{"formula": "c-boron nitride", "case": "carbon-silicon pair (C_B–Si_B), charge +1, spin 1/2, about Cs symmetry, nucleus: B with 4 N at 1.55 to 1.61 Å, 2.58 Å from the atom with the most spin, mean of 2 alike", "xc": "DD-PBE0 on HSE06 geometries", "remark": "this charge is never the stable one", "isotropic ¹¹B hyperfine coupling constant [MHz]": 4.26, "dipolar hyperfine coupling T of ¹¹B (A∥ = a_iso + 2T) [MHz]": 1.22, "boron-11 quadrupole coupling constant (QCC) [MHz]": 0.54, "integrated spin magnetization in the atom's Voronoi volume [electrons]": 0.009}